Calculated properties

[HSE06 (relaxed in HSE06)] substitutional H on an O site in amorphous indium zinc oxide (In/Zn = 1/5) (remark: a learned potential made the glass; not checked against measurements): standard deviation over sites of the reaction energy per H for filling the vacancy from H2 gas, charge state 0 empty and +1 filled, Fermi level at the CBM = 0.32 eV, standard deviation over sites of the reaction energy per H for filling the vacancy from H2 gas, charge state +2 empty and +1 filled, Fermi level at the CBM = 0.44 eV
[r²SCAN] amorphous ternary oxide containing indium and zinc in a mole ratio of 1 to 2, O atom (bonded to 3 In and 1 Zn; 3.84 Å from the defect) at interstitial H (charge +1; as a hydroxyl; nearest metals Zn at 2.5 Å, In at 2.5 Å, In at 2.7 Å, In at 2.7 Å and In at 2.8 Å) (remark: not checked against measurements; a learned potential made the glass; without the cell's charged background, about 0.2 eV higher per unit of positive charge; with the core hole its sign may differ): initial-state contribution to the O 1s binding energy shift from the average over O atoms in the defect-free film = -0.23 eV, change in the atom's initial-state O 1s binding energy on introducing the defect = 0.07 eV
[B2GP-PLYP-D3(BJ)//ωB97X-D3(BJ)] gaseous TiF(NH2)⁻, doublet, anion of: amidofluorotitanium (remark: spin-contaminated): electronic energy difference E(quartet) − E(doublet) = 0.36 eV
[PBEsol] otherwise H-saturated Si(110) surface, band of the Si-H stretch of SiH bonded to three Si (2 modes per cell) at the reacting site before the step SiH2Cl2(g) → SiH2Cl* + Cl* (at two bonded surface atoms (bare Ge and bare Ge)), supercell cross-section 1.3 nm² (remark: not checked against measurements): infrared intensity per cell for polarization perpendicular to the surface = 18 km/mol
[r²SCAN] w-GaN with 12.5% Zr and 4.17% compensating vacancies on the cation sublattice, fully relaxed, single Ga40Zr6N48 SQS, single domain (remark: not checked against measurements): piezoelectric constant e33 = 1.42 C m⁻², piezoelectric constant e31 = -0.36 C m⁻², piezoelectric constant e15 = -0.24 C m⁻², e31,eff of a substrate-clamped thin film = -0.86 C m⁻²
[LC-ωPBE-D3(BJ)/SMD//B3LYP-D4] the aqueous cleavage of the Hf-O bond of Hf(OH)3-OTi(OH)3 (a cluster model of doped or mixed HfO2) by HF2⁻, 3 further explicit waters, etchant at 1 mol/L, an alternative to the lowest path found, a path on which the metal first binds the new group (remark: this method missed its lab check; the vibrations don't confirm a saddle; the metal has fewer neighbors than in many solids, so may react far more easily than its film; the metal may hold too few waters; ωB97M-V's barriers on metals are below measured ones; forms with a further bridge, which can be much lower, were left out): ΔG‡ at 25 °C (maximum rise in G from the reactants or any prior minimum) = 76.2 kJ mol⁻¹
[harmonic transition-state theory on r2SCAN+rVV10//rev-vdW-DF2] the reaction TaI5* + SiCl3* → TaI4* + SiCl3I* on Si-terminated TaSi2(10-12) (remark: the same calculation in rev-vdW-DF2 missed its lab check on barriers; the barrier may be far too high, as the path may not begin at the reactant's lowest pose; only an estimate, as no saddle converged; further bonds break past the saddle): base-10 logarithm of the per-site forward rate constant in s⁻¹ at 200 °C and unit coverages = 2.3, base-10 logarithm of the per-site forward rate constant in s⁻¹ at 300 °C and unit coverages = 4.1, base-10 logarithm of the per-site forward rate constant in s⁻¹ at 400 °C and unit coverages = 5.3, log10 of the reverse rate constant in s⁻¹ at 300 °C, per site at unit coverages = 3.7
[ωB97X-D3(BJ)] transition state of the gas-phase reaction MoO2Br2 + Si(NH2)4 → MoO2(NHSi(NH2)3)Br + HBr, singlet path; second reactant: a molecular model of an amino group; surface modeled: silicon nitride (remark: another of the model's groups binds in the highest saddle, which may lie too low): r(H–Br) for the bond being formed = 1.55 Å, forming-bond H-Br Mayer BO = 0.74
[r2SCAN ΔSCF on r2SCAN+rVV10 geometries] bare W(110), O atom (in C2H4O; bonded to H and C, and to W of the surface) of reacted acetic acid (split into C2H4O (on W) and O (on W)), coverage 0.88 per nm² (remark: its lab check passed, but had no case like this; other products may be lower): O 1s core-level binding energy relative to EF (calibrated against one experimental peak) = 532.85 eV
[r2SCAN-D4//ωB97X-D3(BJ)] dissociative electron attachment to gas-phase SiCl2(PH3) yielding Cl⁻ and SiCl(PH3) (remark: not checked against measurements): 0 K thermochemical threshold energy = 0.46 eV
[RPBE] interfacial Si dangling bond with two Si and one Ge neighbours at HfO2/SiO2 on Si0.75Ge0.25(001) coherently strained to Si, 0.4 Å into the Si0.75Ge0.25 from interface 1, the upper (001) face of Si0.75Ge0.25 against SiO2, total charge 0, reaction: among the atoms of Si• + HF, a step that breaks Ge-Si, Hf-F and O-H and forms Si-F and Si-H (remark: one path at one site in one model; a more direct path may be much lower; not checked against measurements): forward reaction barrier = 2.54 eV, backward barrier = 1.80 eV
[rev-vdW-DF2//r2SCAN+rVV10] F-terminated α-Al2O3(0001) (10.2 F/nm²), reaction Al(NMe2)2* + F* + HNMe2(g) → Al(NMe2)3* + HF(g) at a top Al atom (originally bonded to 3 F and 3 O), on a reconstructed surface, cell area 1.37 nm² (remark: not checked against measurements; a state may be metastable; the starting site has a lower form; the surface has many rebuilt forms, and lower ones may exist): reaction energy of ligand uptake = 1.31 eV
[rev-vdW-DF2] the reaction SiBr3CH3* → SiBr2CH3* + Br* on Si-terminated Mo3Si(110) (remark: not checked against measurements; an adsorbed state has a lower form, perhaps behind a barrier): reaction energy E_rxn, non-interacting separate adsorbates = -1.31 eV
[DD-PBE0 on r2SCAN geometries] an extra Sn atom in amorphous SiO2, charge +1, mean over cells (remark: the same calculation in r2SCAN missed its lab check; a learned potential made the glass): migration barrier over 10 Å from the lowest-energy site = 0.79 eV
[LC-ωPBE-D3(BJ)/SMD//B3LYP-D4] Si-H bond cleavage in SiH(SiH3)2-H (Si cluster model) by aqueous NH3, 3 more waters included explicitly, 1 mol dm⁻³ etchant, proceeds directly with no adduct (remark: this method missed its lab check; the change with temperature is unreliable; rough, as its top isn't a saddle): log10(k_Eyring/s⁻¹) per bond at 80 °C with 1 mol/L etchant = -12.9
[ωB97M-V//PBE0-D3(BJ)] the gas-phase reaction Lu(NMe2)3 → LuH(NMe2)2 + MeN=CH2 (remark: not checked against measurements; the saddle lies below the separated products): single-step barrier height in enthalpy at 298 K = 96.6 kJ mol⁻¹, single-step Gibbs free energy barrier at 298 K and 1 bar = 96 kJ mol⁻¹, single-step Gibbs free energy barrier at 500 K and 1 bar = 97 kJ mol⁻¹, single-step Gibbs free energy barrier at 700 K and 1 bar = 97 kJ mol⁻¹
[HSE06 on r2SCAN+rVV10 geometries] bilayer SnSe2 (antiparallel, AbC AcB stacking), biaxial strain ε = -2%, site order: bottom to top, uppercase = anion (remark: not checked against measurements): computed electronic band gap = 1.22 eV
[r2SCAN + a Boltzmann size-effect model] LuGa3 (space group Pm-3m), (001) top surface, current along [100], single crystal with fully diffuse surfaces (remark: not checked against measurements; its bulk resistivity comes from a calculation that missed its lab check): electrical resistivity at T = 295 K for a square cross-section interconnect line with 5 nm width = 31.5 micro-ohm cm, electrical resistivity at T = 295 K for a square cross-section interconnect line with 10 nm width = 21.9 micro-ohm cm, electrical resistivity at T = 295 K for a square cross-section interconnect line with 20 nm width = 17.0 micro-ohm cm
[r2SCAN+rVV10] NaCl-type Al0.67Sc0.33N with Ge on 6.25% of cation sites, compensated by 2.08% cation-site vacancies, stress-free, Al28Sc16Ge3N48 SQS supercell, one configuration: average Bader charge per Al atom = 2.52 e, average Bader charge per Sc atom = 1.90 e, average Bader charge per Ge atom = 2.08 e, average Bader charge per N atom = -2.23 e
[RPBE] RhAl (CsCl prototype), Σ3 (112)[1-10] symmetric tilt grain boundary, Cu on Rh site, solute coverage of one atom per 0.87 nm² (remark: not checked against measurements): Δ(2γ_int) per solute atom in the Rice-Wang model, solute at its most stable site on either fracture surface (negative = embrittling) = -0.43 eV
[HSE06] 2H-tungsten(IV) selenide, F incorporated on the Se sublattice (remark: this method missed its lab check): trap level Et − Ev (+1/0) = 0.72 eV, donor ionization energy (+1/0) = 0.79 eV
[r²SCAN] Si-terminated fluorite NiSi2(111) under a thin melt-quenched SiO2 layer, coverage 40 atoms/nm², average of 2 configurations, as-cut spacing of 0.78 Å between the top substrate layer and the next (Ni) layer, 151 Å² surface cell (remark: a learned potential made the layer): average interfacial Ni-Si bond length (added atoms to substrate) = 2.49 Å, average interfacial Si-O bond length (added atoms to substrate) = 1.71 Å, average length of the Si–Si bonds joining the added atoms to the substrate = 2.47 Å
[r2SCAN+rVV10 with HSE06 band edges] GeAsSe (space group #52), F incorporated on the Se sublattice (remark: a charge may not be stable; this method missed its lab check on levels): no-phonon line energy for hole trapping by the defect in charge state 0 = 1.17 eV, relaxation energy E_rel (hole capture, initial charge 0) = 0.62 eV, mean phonon energy Eph for capture of a hole by the 0 charge state = 13 meV, lower limit of the Huang-Rhys parameter for hole capture at q = 0 = 49.6, ΔEb (classical, nonradiative hole capture, q = 0) = 0.12 eV, full width at half maximum of the emission band at 300 K for hole capture at charge 0 = 0.43 eV
[optB88-vdW//rev-vdW-DF2] the reaction O2* → 2 O* on Ru(0001) precovered with 1.3 chd per nm², 1.59 nm² cell, chd: 1,3-cyclohexadiene (remark: the same calculation in rev-vdW-DF2 missed its lab check on clean surfaces' barriers; the search may have missed a lower arrangement of the layer; the saddle is mainly another motion than the bond's breaking): reverse Ea relative to isolated adsorbed products = 3.73 eV